* CeBrCl3 [C2/m]: r2SCAN+rVV10 volume 26.9 Å³/atom